{"formula": "Ge-doped GaN", "xc": "VASP (PBE+U)", "level above the valence edge [eV]": 1.640, "DLTS peak temperature [K]": 1370, "radiative electron capture coefficient [10⁻¹³ cm³/s]": 0.164}
{"formula": "Li–S pair in GaN", "xc": "VASP (PBE+U)", "level above the valence edge [eV]": 0.9679, "luminescence energy [eV]": 1.82, "radiative electron capture coefficient [10⁻¹³ cm³/s]": 0.254}
{"formula": "Ba in Ga30In6N36", "xc": "VASP (HSE06 on PBE+U geometries)", "level above the valence edge [eV]": 1.188, "barrier to hole capture [eV]": 0.265, "log10 of the hole capture coefficient [cm³/s]": -8.46, "radiative electron capture coefficient [10⁻¹³ cm³/s]": 0.0404}
{"formula": "Ba in 700 nm of Ga21In15N36, doped to 1e17 cm⁻³", "xc": "VASP (PBE+U)", "level above the valence edge [eV]": 0.9892, "log10 of the SRH lifetime [s]": -9.04, "open-circuit voltage [V]": 1.32}
{"formula": "Mg–As in Al2Ga34N36", "xc": "VASP (PBE)", "level above the valence edge [eV]": 0.8513, "DLTS peak temperature [K]": 459, "luminescence energy [eV]": 2.33, "radiative electron capture coefficient [10⁻¹³ cm³/s]": 0.765}
{"formula": "Ca-doped Al₁₃Ga₂₃N₃₆", "xc": "VASP (PBE+U)", "level above the valence edge [eV]": 0.9247, "log10 of the hole capture coefficient [cm³/s]": -6.33, "DLTS peak temperature [K]": 411, "luminescence energy [eV]": 2.57}
{"formula": "Cd impurity in 1000-nm-thick Ga₁₈In₁₈N₃₆ with a doping concentration of 1 × 10¹⁷ cm⁻³", "xc": "VASP (PBE)", "level above the valence edge [eV]": 0.2221, "log10 of the SRH lifetime [s]": -4.63, "solar efficiency [%]": 22.9}
{"formula": "Ba in 10 nm of Ga17In19N36", "xc": "VASP (PBE+U)", "level above the valence edge [eV]": 1.027, "barrier to electron capture [eV]": 0.00491, "log10 of the SRH lifetime [s]": -9.99, "log10 of the internal quantum efficiency at 10 A/cm² [%]": -2.28}